Simulation summary

Formula, Symmetry, Functional, DOS within ~0.4 eV of EF [states/eV per atom], Spin polarization near the Fermi level [%], Maximum local spin moment [Bohr magnetons]
trigonal MnCo3Al2, P-3m1, AM05, 0.644, 54.69, 2.563